Computed values

Within TPSS, Sn2SeTe (space group Amm2) is found to have a calculated band gap of 0.24 eV.
MoVTe4 (space group P-6m2) (-0.75% biaxial strain in the (0001) plane) was studied in DFT-r2SCAN, where its net moment equals 0.17 μB/atom.
magnesium zinc oxide (MgZnO2) (space group P3m1, trigonal) was studied in WC (remark: doubtful: it includes the strain energy of another functional's geometry), where its energy relative to the Cm structure equals 1.15 meV/atom.
K2B2MnO6 (space group R-3m) was studied in PBE+U, where its lattice constant a equals 5.107 Å and its lattice constant c equals 17.58 Å.